Computed values

gallium(III) antimonide (GaSb) (space group F$\bar{4}$3m, #216), shear plane (111), shear direction [11$\bar{2}$], remaining stresses zero
functional: r2SCAN meta-GGA
remark: on a k-mesh that may miss the band edges
calculated band gap (at 0% shear strain): 0.38 eV
calculated band gap (at 1.4% shear strain): 0.33 eV
calculated band gap (at 3.5% shear strain): 0.26 eV
calculated band gap (at 7% shear strain): 0.18 eV
calculated band gap (at 10.5% shear strain): 0.17 eV
calculated band gap (at 14% shear strain): 0.06 eV

Nb self-diffusion along the Σ5 (210)[001] symmetric tilt grain boundary in bcc Nb
functional: r2SCAN meta-GGA
remark: this method missed its lab check
formation energy of the Nb vacancy: 1.08 eV
formation energy of the Nb self-interstitial: 0.65 eV

hydroxylated wz-ZnO(0001) (5.6 μ-OH nm⁻²), surface O atom (bonded to H and Zn, and to Si of the adsorbate; donating an H bond to O; 0.5 Å above the adsorbate-free surface's top heavy atom) beside reacted SiH2I2 (split into SiH2 (on O) and 2 × I (on Zn)), areal coverage of 0.92 per square nanometer
functional: PBEsol ΔSCF on r²SCAN+rVV10 geometries
remark: its lab check passed, but had no case like this; the slab has an unscreened polarization field; the slab's own field lowers the top's lines by roughly 0.2 eV against the substrate's; other products may be lower
core-level O 1s binding energy (from the vacuum level of the adsorbate-free surface, calibrated to one measured line): 535.58 eV
core-level O 1s binding-energy shift (relative to the substrate's own line): 2.06 eV

Mg in place of one Sc atom 2.6 Å below the Sc-terminated ScSi(010) surface, axes c < a < b
functional: r²SCAN+rVV10 on rescaled rev-vdW-DF2 geometries
remark: the same calculation in rev-vdW-DF2 missed its lab check on pure metals; run without spin, though it may be magnetic; reference state: run without spin, though it may be magnetic
segregation energy (from the like site 4.8 Å deep, negative if this site is favored): 0.00 eV

Ru(CH$_3$C(CH)C(CH$_2$)CH$_3$)* → Ru* + CH$_3$C(CH)C(CH$_2$)CH$_3$* on RuAl(110) (mixed Al/Ru termination)
functional: harmonic transition-state theory on optB88-vdW//rev-vdW-DF2
remark: the same calculation in rev-vdW-DF2 missed its lab check on barriers
log10 of the forward rate constant in s⁻¹ (200 °C): 4.3
log10 of the forward rate constant in s⁻¹ (300 °C): 5.8
log10 of the forward rate constant in s⁻¹ (400 °C): 6.8
log10 of the backward rate constant in s⁻¹ (300 °C, per site at unit coverages): 8.1

the reaction Rh(PF3)* → Rh* + PF3* on Rh(100)
functional: rev-vdW-DF2
remark: this method puts whole depositions too far uphill; a ligand is bound by another atom than usual
reaction energy (each species adsorbed separately): -0.12 eV

rhombohedral lanthanum aluminium oxide (space group R$\bar{3}$c, #167), magnesium at the aluminum position neighboring nitrogen at the oxygen position, charge +2, C1 symmetry, local vibrational mode: the 2nd highest of 2 found about its light atoms
functional: HSE06 at r²SCAN's lattice
remark: its lab check passed, but had no case like this
harmonic wavenumber: 888 cm-1

hydroxylated (101) face of α-cristobalite SiO$_2$ with 4.9 OH nm⁻² present as single silanols, band of the antisymmetric Si-O stretch of O bonded to two Si (one mode per cell) at the reacting site before the step O-SiMe3* + HfCl4 → O-HfCl3* + SiMe3Cl (earlier: SiMe3(NMe2) binds at O-H and loses NMe2 as HNMe2), cell area 1.6 nm²
functional: DFT (PBEsol)
remark: not checked against measurements; rough, from few k-points
infrared intensity (per cell, summed over both in-plane directions): 12 km/mol

HfO2 (space group Pca21), Y on Hf's site next to Zr on Hf's site, charge +1, spin 1, about C1 symmetry
functional: PBEsol on HSE06 geometries
remark: the electron may be partly the host's own
net spin on all the Hf atoms: -0.06 electrons
net spin on all the O atoms: 2.05 electrons
net spin on all the Y atoms: 0.00 electrons
net spin on all the Zr atoms: 0.00 electrons

In-Zn-O in the amorphous phase (In:Zn at. ratio 2:1), O atom (bonded to 2 In and 2 Zn; 3.54 Å from the defect) (the higher in coupling of 2 such) at an O vacancy holding two H (charge +2; as one H on metal and a hydroxyl; the missing O was bonded to 4 In; nearest metals In at 2.1 Å, In at 2.3 Å, In at 2.3 Å, In at 2.7 Å and Zn at 3.7 Å)
functional: r2SCAN meta-GGA
remark: such values missed their lab check; a learned potential made the glass
quadrupole coupling C_Q of ¹⁷O: 1.78 MHz
field-gradient asymmetry η: 0.24

substitutional Pt on the Si site with added H near the SiO$_2$/Si(001) interface, distance from interface 1 into the Si: 3.6 Å
functional: r2SCAN meta-GGA
remark: one site in one model; this method missed its lab check
Pt-H bond length (charge state -1): 1.651 Å
harmonic Pt-H stretch wavenumber (charge state -1): 1895 cm-1
anharmonic Pt-H stretch wavenumber (charge state -1): 1834 cm-1
harmonic Pt-D stretch wavenumber (charge state -1): 1344 cm-1
anharmonic Pt-D stretch wavenumber (charge state -1): 1313 cm-1

hexagonal lanthanum sesquioxide (space group P$\bar{3}$m1, #164), fluorine at the oxygen position neighboring a vacant oxygen site, global-minimum configuration found for each charge state
functional: DD-r²SCAN
remark: the spin is unsure; the supercell may bias an open shell's anisotropy; not checked against measurements
lowest principal value of the elastic dipole (positive if it expands the crystal) (charge -3, Fermi level at the valence band top): 5.1 eV
middle principal value of the elastic dipole (positive if it expands the crystal) (charge -3, Fermi level at the valence band top): 16.4 eV
highest principal value of the elastic dipole (positive if it expands the crystal) (charge -3, Fermi level at the valence band top): 19.1 eV

gaseous Ni(CH3O)(NO)
functional: ωB97X-D3(BJ)
remark: spin-contaminated
dipole moment: 0.33 D

w-aluminium nitride, beryllium at the aluminum position neighboring beryllium at the aluminum position, charge -1, spin 1/2, about Cs symmetry, nucleus: N with 1 Be at 1.77 Å and 2 Al at 1.88 Å, with the most spin
functional: HSE06 hybrid DFT
principal ¹⁴N hyperfine value (smallest in size): -14.0 MHz
principal ¹⁴N hyperfine value (middle in size): -14.2 MHz
principal ¹⁴N hyperfine value (largest in size): 92.6 MHz
core-polarization part of the isotropic ¹⁴N hyperfine coupling: -35.3 MHz

reaction Ti(N(CH3)2)3(Cp)* → Ti(N(CH3)2)2(Cp)* + N(CH3)2* on Si-terminated C54-TiSi2(111) precovered with 17.6 Ti per nm², surface cell area 1.82 nm²
functional: harmonic transition-state theory on RPBE//rev-vdW-DF2
remark: the surface itself rearranges; may be too fast, as any rise to the separated fragments isn't counted
log10 of the reaction probability per collision from the gas (300 °C): -4.0

gaseous MoHCpCl2
functional: PBE0-D3(BJ)//ωB97X-D3(BJ)
remark: the singlet is spin-contaminated, so the true gap may be twice this
energy of the singlet relative to the triplet: 10.2 kJ/mol